At the SevenNet-0+D3(BJ) (machine-learned potential) level, C<sub>4</sub>H<sub>11</sub>NO<sub>2</sub>Te in Pmn2<sub>1</sub> (remark: doubtful: it relaxed to a cell whose proportions differ from the given one's by over 8%) shows a formation energy of -0.30 eV/atom. At the DFT (r2SCAN) level, Ba3La6CoCu2 in P-31m (P-31m order with 33% unlike pairs) shows a formation energy of 0.08 eV/atom. According to MACE-MPA-0 (machine-learned potential), PdRu<sub>8</sub> in I4/mmm has a formation energy of 0.14 eV/atom. At the DFT (PBEsol) level, ordered SrMgSn<sub>0.25</sub>Ge<sub>0.75</sub> in Pm shows a formation energy of -0.57 eV/atom. According to DFT (r2SCAN), Sc<sub>3</sub>Nb<sub>3</sub>Rh<sub>4</sub>In<sub>6</sub> in Amm2 has a formation energy of -0.52 eV/atom. According to DFT (r2SCAN), In<sub>3</sub>Ga<sub>4</sub>P<sub>4</sub>As<sub>3</sub> in R3m has a formation energy of -0.40 eV/atom. According to mBEEF, PbSn<sub>2</sub>CdTe<sub>4</sub> in Pmm2 (remark: doubtful: it includes the strain energy of another functional's geometry) has a formation energy of -0.29 eV/atom. At the PET-OMat-S (machine-learned potential) level, CdWSe<sub>4</sub> in P2/c shows a formation energy of -0.22 eV/atom. According to DFT (r2SCAN), Y<sub>2</sub>S<sub>2</sub>Te in I4/mmm has a formation energy of -1.88 eV/atom. At the DFT (r2SCAN) level, VNiPd in Pmmn shows a formation energy of -0.22 eV/atom. At the r²SCAN+rVV10 level, NbCo<sub>2</sub>NiSi<sub>5</sub> in P3m1 (remark: doubtful: it includes the strain energy of another functional's geometry) shows a formation energy of -0.44 eV/atom. According to rSCAN, Cu<sub>2</sub>SiP<sub>2</sub> in I-42d (remark: doubtful: it includes the strain energy of another functional's geometry) has a formation energy of -0.13 eV/atom. At the hybrid DFT (HSE06) level, SrMgZnSi<sub>2</sub> in P4<sub>2</sub>/mmc (remark: doubtful: it includes the strain energy of another functional's geometry) shows a formation energy of -0.31 eV/atom. According to LAK, Ti6Al2O in P-3m1 (remark: doubtful: it includes the strain energy of another functional's geometry) has a formation energy of -0.90 eV/atom. According to DFT (PBEsol), Sr5B3O9F in Cm has a formation energy of -3.02 eV/atom. At the r²SCAN-L level, ZnSiCl<sub>6</sub> in R-3 shows a formation energy of -1.06 eV/atom. At the DFT (PBEsol) level, RhNi<sub>2</sub>Cu<sub>5</sub> in C2/m shows a formation energy of 0.05 eV/atom. According to DFT (PBEsol), Ti3Cu7 in C2/m has a formation energy of 0.00 eV/atom. At the DFT (r2SCAN) level, Lu<sub>6</sub>In<sub>2</sub>N in Fm-3m shows a formation energy of -0.73 eV/atom. According to PET-OMat-S (machine-learned potential), Sc<sub>3</sub>Ni in Cmcm has a formation energy of -0.25 eV/atom. According to DFT (PBEsol), Sc<sub>3</sub>ZrRu<sub>4</sub> in C2/m has a formation energy of -0.57 eV/atom. According to DFT (r2SCAN), Rb2UF6 in P-62m has a formation energy of -3.65 eV/atom. At the RPA@PBEsol level, ZrRhPdCu in Pmmm (remark: doubtful: it includes the strain energy of another functional's geometry) shows a formation energy of -0.66 eV/atom. According to DFT (PBEsol), RuAlO<sub>3</sub> in R-3 has a formation energy of -1.83 eV/atom. According to SevenNet-0 (machine-learned potential), In<sub>3</sub>IrO in R-3c has a formation energy of -0.27 eV/atom. At the hybrid DFT (HSE06) level, Ca<sub>2</sub>CeAgS<sub>4</sub> in P2/m (remark: doubtful: it includes the strain energy of another functional's geometry) shows a formation energy of -1.93 eV/atom. According to RPA@r²SCAN, cubic perovskite BaMoO<sub>3</sub> in Pm-3m has a formation energy of -2.57 eV/atom. As measured, it has a formation enthalpy of -289 kcal/mol, or -2.506 eV/atom (298 K). According to DFT (PBEsol), TiTaRu<sub>2</sub>Si<sub>4</sub> in P4mm has a formation energy of -0.47 eV/atom. At the DFT (PBEsol) level, Ba<sub>2</sub>Mn<sub>3</sub>Sb<sub>2</sub>O<sub>2</sub> in I4/mmm shows a formation energy of -1.11 eV/atom. According to r²SCAN+D4, C<sub>2</sub>N<sub>2</sub>Se in Cmce has a formation energy of 0.67 eV/atom. At the MS0 level, Ca<sub>2</sub>AuO<sub>2</sub>Cl in R-3m shows a formation energy of -2.28 eV/atom. At the hybrid DFT (HSE06) level, HfRhP in Pnma shows a formation energy of -1.47 eV/atom.